r2SCAN+rVV10+SOC predicts that a neutral Sb vacancy (4-fold site) in calcium palladium indium antimonide Ca2Pd4InSb3 in #115 (30-atom simulation cell, with respect to the elemental phases) (remark: doubtful: it includes the strain energy of another functional's geometry) has a defect formation energy of 2.2 eV.

PBEsol gives a neutral Au vacancy (5-fold site) in intermetallic La2Au3AgAl4 in #115 (30-atom simulation cell, with respect to the elemental phases) a defect formation energy of 2.8 eV.

rVV10 predicts that a neutral S vacancy in AgAuS in P21/m (36-atom cell, from the pure elements) has a defect formation energy of 1.9 eV.

mBEEF predicts that a neutral Y self-interstitial in intermetallic Y4Bi3 in #220 (in the yttrium-rich limit, using a cell of 28 atoms) (remark: doubtful: it includes the strain energy of another functional's geometry) has a defect formation energy of 3.2 eV.